Calculated properties

We ran PBEsol on MoSi2 [Cmcm] and found that its ΔEf is -0.3 eV/atom. Experiment gives MoSi2 (I4/mmm) a formation enthalpy of -31.48 kcal/mol (298 K).